Formula & Symmetry & Case & Method & Result \\
\hline
monoclinic cobalt(III) fluoride (CoF3) & P2_1/c, No. 14 & transition: Néel & r2SCAN+U fit to orders, mean field & mean-field Néel temperature T_N from energy mapping 570 K \\
tetragonal Li3MnFe2F12 & I4_1md, No. 109 & transition: Néel & r2SCAN+U fit to orders & mean-field Néel temperature T_N from energy mapping 159 K; Curie–Weiss temperature ΘCW from exchange parameters fitted to magnetic orderings -160 K; magnon band width W_mag (fit to spin configurations) 20 meV; spin-wave velocity vsw from exchange constants fitted to different magnetic orders 5.6 km/s \\
orthorhombic Ba3Mn4As2P4 & Pmm2, No. 25 & transition: Néel & r2SCAN fit to orders, mean field & mean-field Néel temperature T_N from energy mapping 1357 K \\
RbAlMoI7 & Cmc21 & transition: Néel & r2SCAN+rVV10 fit to orders & mean-field Néel temperature T_N from energy mapping 843 K; Curie–Weiss temperature ΘCW from exchange parameters fitted to magnetic orderings -940 K; magnon band width W_mag (fit to spin configurations) 182 meV; spin-wave velocity vsw from exchange constants fitted to different magnetic orders 91.8 km/s \\